Computed values

[HSE06+D3(BJ)] near-interface V_Mo in a-SiO2/1L MoS2, monolayer MoS2 side of interface 2, 3.1 Å in, site with 6 S neighbours (remark: one site in one model): total spin magnetisation in charge state -2 = 0.00 Bohr magnetons, smallest S-S interatomic distance across the vacant site (charge state -2) = 2.02 Å, highest Hirshfeld atomic spin density, on Mo, q = -2 = 0.17 Bohr magnetons
[HSE06 hybrid DFT] Pt_Si + H near the HfO2/SiO2/Si0.75Ge0.25(001) interface, Si0.75Ge0.25 pseudomorphically strained to Si, 3.1 Å beneath interface 1 in Si0.75Ge0.25, upper (001) Si0.75Ge0.25–SiO2 interface (remark: one site in one model): total spin magnetisation in charge state +1 = 0.00 Bohr magnetons
[HSE06 hybrid DFT] C interstitial near the nitrided SiO2/4H-SiC interface on the polar faces, 5.6 Å into the amorphous SiO2 from interface 2, the C face, (000-1), of 4H-SiC against nitrided SiO2, bonded to 2 O + 1 Si at charge +2, bonded to 1 O + 2 Si at charge -2 (remark: one site in one model; its rebonding leaves an atom further out short of a bond; involves a charge that breaks a bond of the interface's own): total spin magnetisation in charge state -2 = 0.00 Bohr magnetons, shortest interatomic distance from the C atom to a bonded neighbour, O, charge state -2 = 1.224 Å, IAO-based partial atomic charge on C at total charge -2 = -0.18 e
[HSE06 hybrid DFT] interstitial-type C defect near the boundary of non-crystalline Al2O3 on non-crystalline InGaZn4O7, 1.3 Å into the amorphous Al2O3 from interface 2, bonded to 2 O + 1 Zn at charge +2, bonded to 1 Al + 1 In + 2 O at charge 0 (remark: one site in one model): total spin magnetisation in charge state +1 = 1 Bohr magnetons, shortest interatomic distance from the C atom to a bonded neighbour, O, charge state +1 = 1.359 Å, IAO-based partial atomic charge on C at total charge +1 = 0.04 e, highest Hirshfeld atomic spin density, on C, q = +1 = 0.45 Bohr magnetons
[HSE06 hybrid DFT] interstitial H near the Ge(001)/HfO2 interface, HfO2 on the lower Ge(001) face, interface 2, 5.3 Å into the Ge, bonded to 2 Ge for q = +1, to 1 Ge for q = -1 (remark: one site in one model): total spin magnetisation in charge state 0 = 1 Bohr magnetons, shortest interatomic distance from the H atom to a bonded neighbour, Ge, charge state 0 = 1.677 Å, IAO-based partial atomic charge on H at total charge 0 = -0.07 e, highest Hirshfeld atomic spin density, on Ge, q = 0 = 0.25 Bohr magnetons
[HSE06 hybrid DFT] La on Hf's site near the interface of amorphous HfO2 on amorphous InGaZn4O7, 0.8 Å into the amorphous HfO2 from interface 1, at a site bonded to 5 O (remark: one site in one model): total spin magnetisation in charge state 0 = 1 Bohr magnetons, shortest interatomic distance from the La atom to a bonded neighbour, O, charge state 0 = 2.294 Å, IAO-based partial atomic charge on La at total charge 0 = 1.06 e, highest Hirshfeld atomic spin density, on O, q = 0 = 0.51 Bohr magnetons
[HSE06 hybrid DFT] N on O's site with added H near the interface of amorphous SiO2 on amorphous InGaZnO4 (model 2), 1.5 Å into the amorphous InGaZnO4 from interface 1 (remark: one site in one model; the passivant doesn't stay bonded at the defect): total spin magnetisation in charge state +5 = 1 Bohr magnetons, highest Hirshfeld atomic spin density, on N, q = +5 = 0.58 Bohr magnetons
[rev-vdW-DF2 on r²SCAN+rVV10 geometries] single NO on free-standing 1L 1H-MoS2 (one molecule) with one Mo and all six of its S neighbours missing, physically adsorbed (remark: the molecule can also react with the sheet): net magnetic moment = 5 Bohr magnetons
[HSE06 hybrid DFT] single Si vacancy in the near-interface region of Si2N2O on (001)-oriented Si, d = 5.2 Å into Si from interface 1, 4 bonded Si neighbours (remark: one site in one model): total spin magnetisation in charge state +2 = 0.00 Bohr magnetons, smallest Si-Si interatomic distance across the vacant site (charge state +2) = 2.83 Å
[HSE06 hybrid DFT] Si vacancy with 2 added H atoms near the HfO2/Si(001) interface, 3.1 Å below the upper HfO2/Si(001) interface (interface 1), in the Si (remark: one site in one model): total spin magnetisation in charge state -1 = 1 Bohr magnetons, highest Hirshfeld atomic spin density, on Si, q = -1 = 0.27 Bohr magnetons
[HSE06 hybrid DFT] V_Ga near the interface of pseudomorphic Al0.25Ga0.75N on GaN(0001), 4.2 Å deep in GaN from interface 2, the N-polar (000-1) face of GaN in contact with Al0.25Ga0.75N, 4-fold N coordinated (remark: one site in one model; the defect moves or rebonds away from this site): total spin magnetisation in charge state +2 = 1 Bohr magnetons, smallest N-N interatomic distance across the vacant site (charge state +2) = 1.42 Å, highest Hirshfeld atomic spin density, on N, q = +2 = 0.42 Bohr magnetons
[HSE06 hybrid DFT] F on S's site in free-standing monolayer WS2 (2H) under 2% biaxial tension (remark: such sites, shapes and spins missed their lab check): total magnetic moment (spin only) in charge state +1 = 0.0 Bohr magnetons, minimum F–W distance for defect charge +1 = 2.23 Å, q_Bader(F), charge state +1 = -0.74 e, total magnetic moment (spin only) in charge state 0 = 1 Bohr magnetons, minimum F–W distance for defect charge 0 = 2.14 Å, q_Bader(F), charge state 0 = -0.75 e
[HSE06 hybrid DFT] O vacancy with added NH near the interface of Al2SiO5 on GaN(0001), Ga-face (0001) GaN/a-Al2SiO5 interface 1, 0.8 Å into the Al2SiO5 (remark: one site in one model): total spin magnetisation in charge state 0 = 0.00 Bohr magnetons
[HSE06 hybrid DFT] interstitial-type In defect near the boundary of non-crystalline HfO2 on non-crystalline In3GaZn2O8, 5.3 Å into the amorphous HfO2 from interface 1, bonded to 6 O at charge +3, bonded to 1 Hf + 4 O at charge +1 (remark: one site in one model; the defect moves or rebonds away from this site): total spin magnetisation in charge state +2 = 1 Bohr magnetons, shortest interatomic distance from the In atom to a bonded neighbour, O, charge state +2 = 2.094 Å, IAO-based partial atomic charge on In at total charge +2 = 0.72 e, highest Hirshfeld atomic spin density, on In, q = +2 = 0.44 Bohr magnetons
[HSE06 hybrid DFT] an adatom of Cl on free-standing monolayer 2H-WTe2 (remark: such sites, shapes and spins missed their lab check): total magnetic moment (spin only) in charge state +1 = 0.0 Bohr magnetons, minimum Cl–Te distance for defect charge +1 = 2.38 Å, h_Cl above the outer atomic plane (q = +1) = 1.95 Å, q_Bader(Cl), charge state +1 = -0.49 e, total magnetic moment (spin only) in charge state 0 = 1 Bohr magnetons, minimum Cl–Te distance for defect charge 0 = 2.67 Å
[HSE06 hybrid DFT] an N vacancy near the interface of Si3N4 on GaN(1-100), 0.5 Å into the GaN from interface 2, at a site bonded to 3 Ga + 1 Si (remark: one site in one model): total spin magnetisation in charge state -2 = 1 Bohr magnetons, shortest Si–Ga separation across the vacancy, charge state -2 = 2.40 Å, highest Hirshfeld atomic spin density, on Ga, q = -2 = 0.30 Bohr magnetons
[HSE06 hybrid DFT] O vacancy with added 2 F near the interface of SiO2 on Si0.75Ge0.25(001) strained to Si, 5.6 angstroms inside the SiO2 (amorphous) from interface 1 (remark: one site in one model; its depth differs with its charge): total spin magnetisation in charge state 0 = 0.00 Bohr magnetons
[HSE06 hybrid DFT] interstitial H near the interface of pseudomorphic Si on Si0.75Ge0.25(001), depth 4.1 Å in Si (interface 1), bonded to 2 Si in charge state +1 and to 1 Si in charge state -1 (remark: one site in one model): total spin magnetisation in charge state +1 = 0.00 Bohr magnetons, shortest interatomic distance from the H atom to a bonded neighbour, Si, charge state +1 = 1.592 Å, IAO-based partial atomic charge on H at total charge +1 = -0.14 e
[HSE06 hybrid DFT] a Ga vacancy near the interface of Al2O3 on As-terminated In0.5Ga0.5As(001), 5.4 Å into the In0.5Ga0.5As from interface 1, the upper As-terminated (001) face of In0.5Ga0.5As against Al2O3, at a site bonded to 4 As (remark: one site in one model; the defect moves or rebonds away from this site): total spin magnetisation in charge state 0 = 1 Bohr magnetons, smallest As-As interatomic distance across the vacant site (charge state 0) = 2.50 Å, highest Hirshfeld atomic spin density, on As, q = 0 = 0.20 Bohr magnetons
[HSE06 hybrid DFT] O vacancy with 2 N in place of 2 O beside it near the interface of SiO2 on the polar faces of GaN, Ga-face (0001) GaN/a-SiO2 interface 1, 0.7 Å into the SiO2 (remark: one site in one model; the defect moves or rebonds away from this site): total spin magnetisation in charge state +1 = 1 Bohr magnetons, highest Hirshfeld atomic spin density, on N, q = +1 = 0.75 Bohr magnetons
[HSE06 hybrid DFT] N dangling bond (backed by two Si) with S in place of the N near the interface of Si3N4 on Si(001), 4.1 angstroms inside the Si3N4 (amorphous) from interface 2 (remark: one site in one model): total spin magnetisation in charge state 0 = 0.00 Bohr magnetons, shortest interatomic distance from the S atom to a bonded neighbour, Si, charge state 0 = 2.010 Å, IAO-based partial atomic charge on S at total charge 0 = -0.35 e
[HSE06 hybrid DFT] GeO2/Ge(110) interface with a nearby oxygen vacancy, z = 4.4 Å into a-GeO2 (z = 0 at interface 1), bonding neighbors: 2 Ge (remark: one site in one model): total spin magnetisation in charge state +2 = 0.00 Bohr magnetons, smallest Ge-Ge interatomic distance across the vacant site (charge state +2) = 5.48 Å
[HSE06 hybrid DFT] vacant Si site near the interface of Al2O3 on 4H-SiC(0001), Al2O3/4H-SiC(0001) (Si face) interface 1, site in the 4H-SiC 5.9 Å from the interface, 4 C neighbours (remark: one site in one model; the defect moves or rebonds away from this site): total spin magnetisation in charge state 0 = 2 Bohr magnetons, smallest C-C interatomic distance across the vacant site (charge state 0) = 1.57 Å, highest Hirshfeld atomic spin density, on C, q = 0 = 0.48 Bohr magnetons
[HSE06 hybrid DFT] O vacancy with added N near the interface of SiO2 on the (001) surface of Si (model 3), distance from interface 1 into the Si: 0.3 Å (remark: one site in one model): total spin magnetisation in charge state 0 = 1 Bohr magnetons, shortest interatomic distance from the N atom to a bonded neighbour, Si, charge state 0 = 1.638 Å, IAO-based partial atomic charge on N at total charge 0 = -0.97 e, highest Hirshfeld atomic spin density, on N, q = 0 = 0.30 Bohr magnetons